{"compound": "Ba2La3As4", "space_group": "P-3m1, No. 164", "method": "DFT-r2SCAN", "density [g/cm³]": 4.99, "cohesive energy [eV atom⁻¹]": 4.61, "total DOS at the Fermi energy [per eV per atom]": 0.233}
{"compound": "NiTcF6", "space_group": "P42nm, No. 102", "method": "DFT-r2SCAN", "density [g/cm³]": 4.45, "cohesive energy [eV atom⁻¹]": 4.38}
{"compound": "NiTiTa2O8", "space_group": "Cmm2, No. 35", "method": "DFT-PBE", "density [g/cm³]": 7.29, "energy relative to the most stable decomposition products [meV/atom]": 39, "cohesive energy [eV atom⁻¹]": 6.79}
{"compound": "BaS2", "space_group": "C2/c, No. 15", "method": "r2SCAN+rVV10", "density [g/cm³]": 3.82, "energy relative to the most stable decomposition products [meV/atom]": 6, "cohesive energy [eV atom⁻¹]": 4.48, "expt.": "density = 3.84 g/cm³ (YbS2 type, single crystal, X-ray density, X-ray diffraction)"}
{"compound": "Cu4Au2O7", "space_group": "C2", "method": "DFT-r2SCAN", "density [g/cm³]": 7.90, "cohesive energy [eV atom⁻¹]": 3.75}
{"compound": "AgTaI6", "space_group": "C2/c, No. 15", "method": "r2SCAN+rVV10", "density [g/cm³]": 5.76, "cohesive energy [eV atom⁻¹]": 2.94}
{"compound": "Cr2V3Se6", "space_group": "R-3, No. 148", "method": "DFT-r2SCAN", "density [g/cm³]": 5.80, "cohesive energy [eV atom⁻¹]": 4.26}
{"compound": "NaMnO2", "space_group": "Cmcm, No. 63", "method": "r2SCAN+U+rVV10", "density [g/cm³]": 4.26, "energy relative to the most stable decomposition products [meV/atom]": 20, "expt.": "NaMnO2 (β, Pmmn): density = 4.2 g/cm³"}
{"compound": "Cs3As5O9", "space_group": "P31m, No. 157", "method": "DFT-r2SCAN", "density [g/cm³]": 3.95, "energy relative to the most stable decomposition products [meV/atom]": -24, "cohesive energy [eV atom⁻¹]": 4.01}
{"compound": "ScRu2Si2", "space_group": "I4/mmm", "method": "DFT-r2SCAN", "density [g/cm³]": 6.43, "cohesive energy [eV atom⁻¹]": 6.04, "total DOS at the Fermi energy [per eV per atom]": 0.48}
{"compound": "Ag2PtBr5", "space_group": "P-1, No. 2", "method": "r2SCAN+rVV10", "density [g/cm³]": 6.43, "energy relative to the most stable decomposition products [meV/atom]": 34, "cohesive energy [eV atom⁻¹]": 2.85}
{"compound": "K4Fe3Cl12", "space_group": "I4/mmm, No. 139", "method": "r2SCAN+U+rVV10", "density [g/cm³]": 2.64, "energy relative to the most stable decomposition products [meV/atom]": 20}
{"compound": "SrLaTi2O6", "space_group": "I-42m, No. 121", "method": "DFT-r2SCAN", "density [g/cm³]": 5.77, "energy relative to the most stable decomposition products [meV/atom]": 0, "cohesive energy [eV atom⁻¹]": 6.73, "total DOS at the Fermi energy [per eV per atom]": 0.29}
{"compound": "CsTbZnSe3", "space_group": "Cmcm, No. 63", "method": "r2SCAN+rVV10", "density [g/cm³]": 5.54, "energy relative to the most stable decomposition products [meV/atom]": -25, "expt.": "density = 5.493 g/cm³ (orthorhombic, 153 K, X-ray density)"}
{"compound": "Mn2Pt3O8", "space_group": "R-3m, No. 166", "method": "r2SCAN+U", "density [g/cm³]": 8.60, "energy relative to the most stable decomposition products [meV/atom]": 180}
{"compound": "Ta5ReRu4", "space_group": "R-3m, No. 166", "method": "DFT-PBE", "density [g/cm³]": 15.40, "energy relative to the most stable decomposition products [meV/atom]": 12, "cohesive energy [eV atom⁻¹]": 7.87, "total DOS at the Fermi energy [per eV per atom]": 0.86}